First-principles data

Calculations on Rh3Ni2Pt2 (Cmcm, No. 63) with r²SCAN (remark: doubtful) yield an energy of mixing from Rh3Ni4 and Rh3Pt4 in the I4/mmm structure of -52.71 meV/atom.
Calculations on ZnSnBi2 (I-42d, No. 122) with PET-OMat-S (machine-learned potential) yield a bulk modulus of 35 GPa.
Calculations on the (110) surface of RbHgF2Br (P21/m, No. 11) (film 11.7 angstroms in thickness) with HISS (remark: doubtful: it includes the strain energy of another functional's geometry) yield a surface energy of 0.1 J/m².
With r²SCAN, we obtain for a neutral Ag vacancy (next to 10 Ag and 2 Pd) in PdAg8 (I4/mmm) (27-atom cell) a density of states within about 0.4 eV of the Fermi level of 0.240 states/eV per atom.
With r²SCAN, we obtain for an Au_Pd center in YPdGe2 (C2/m, No. 12) (1/8 substitution) (remark: doubtful: a label or description may not fit the structure that was computed) a mean distance from the doped site to its 5 nearest neighbours of 2.669 Å.
With r²SCAN, we obtain for the (10-11) surface of Ir2Rh (P-3m1, No. 164) (film 11.0 angstroms in thickness) a calculated band gap of 0.0 eV.
With r²SCAN, we obtain for ordered Mg0.25Cd0.5Zn0.25Se (P3m1, No. 156) a calculated band gap of 1.5 eV.
Calculations on the (010) surface of PbCd2Se3 (C2/c) (18.5 Å film) with r²SCAN+rVV10 yield an ionization potential of 4.8 eV.